First-principles data

amorphous InGaZnO4 of low density (5.24 g/cm³), O atom (neighbours Ga at 1.81 Å (which has 4 O), Ga at 1.89 Å (4 O), In at 2.18 Å (6 O); 2.69 Å from the defect) at an O vacancy (charge +1; the missing O was bonded to 2 Ga and 1 Zn; nearest metals Ga at 1.8 Å, Ga at 1.8 Å, Zn at 2.2 Å, Ga at 3.2 Å and In at 3.4 Å) by LAK on r2SCAN geometries (remark: not checked against measurements; a learned potential made the glass; this form is never the stable one in HSE06) -> ¹⁷O Fermi contact term -54.2 MHz, smallest-magnitude ¹⁷O A-tensor principal component -42.3 MHz, ¹⁷O hyperfine tensor eigenvalue of second-largest magnitude -42.8 MHz, largest-magnitude principal value of the ¹⁷O hyperfine tensor -77.5 MHz